Calculated properties

## rhombohedral TiRu₃O₆ [R3, rhombohedral], compare: mixture
PBEsol against the same mixture relaxed again results
energy above the competing phase assemblage at the GGA-PBEsol level: 207 meV atom⁻¹

## cubic Ru₃Pd [Pm3̄m, cubic]
r2SCAN results
mass density: 12.32 g cm⁻³
signed distance to the hull of all other phases (positive above): 259 meV atom⁻¹
atomisation energy per atom: 5.49 eV per atom
density of states at the Fermi level: 1.21 per eV per atom

## tetragonal K₄Mg₂OsTaO₆F₆ [I4/mmm, tetragonal]
r²SCAN+rVV10 results
magnetization M: 0.0 μB per atom

## Al2CO [I-42d]
HSE06 results
calculated E_gap: 2.8 eV

## tetragonal CrNb₁₂O₁₀ [P4/mmm, tetragonal], j: 0.74, double counting: following, bands: r2scan, kelvin: 600
r²SCAN+DMFT at 600 K with J = 0.74 eV results
share of the density of states projected onto magnetic ions at the poorer gap edge in dynamical mean-field theory (0 if there is no gap or a wide band sets it): 0.00 %

## monoclinic RuInAs₂ [P2₁/c, monoclinic]
r²SCAN+rVV10 results
magnetization M: 0.0 μB per atom

## trigonal In₁₃P₁₁S₃ [P3, trigonal]
AMSET (on r²SCAN's bands) results
μe in the photovoltaic cell: 502.5 cm² V⁻¹ s⁻¹
μp in the cell: 32.1 cm² V⁻¹ s⁻¹

## monoclinic MnAl₂VTeSe₄ [Pm, monoclinic]
HSE06 results
calculated E_gap: 0.7 eV